At the r2SCAN+rVV10 level, BiAsSe$_{3}$ [#160] shows a calculated band gap of 0.58 eV.
According to r2SCAN+rVV10, Cs$_{2}$SiS$_{3}$ [#12] has a calculated band gap of 3.39 eV.
According to r2SCAN+rVV10, PdSiS$_{3}$ [#12] has a calculated band gap of 1.33 eV.
At the r2SCAN meta-GGA level, Be$_{2}$Ho$_{2}$SiO$_{7}$ [#113] (remark: 4f levels left out) shows a calculated band gap of 5.83 eV.
At the r2SCAN meta-GGA level, pyrite-type ZnSe$_{2}$ [#205] shows a calculated band gap of 1.14 eV.
At the r2SCAN meta-GGA level, orthorhombic CaKF$_{3}$ [#62] shows a calculated band gap of 7.66 eV. Experimentally, it has a band gap of 10.86 eV.
At the r2SCAN meta-GGA level, ScAu$_{3}$O$_{6}$ [#2] shows a calculated band gap of 1.28 eV.
According to r2SCAN meta-GGA, GaPdLiF$_{6}$ [#163] has a calculated band gap of 2.57 eV.
At the r2SCAN meta-GGA level, VMg$_{2}$BiO$_{6}$ [#63] shows a calculated band gap of 3.73 eV.
At the r2SCAN meta-GGA level, La4FeOS6 [Cm] shows a calculated band gap of 0.49 eV.
At the r2SCAN+U+rVV10 level, O1-NiO$_{2}$ shows a calculated band gap of 1.49 eV.
At the r2SCAN meta-GGA level, BiTeO$_{4}$ [#5] shows a calculated band gap of 3.00 eV.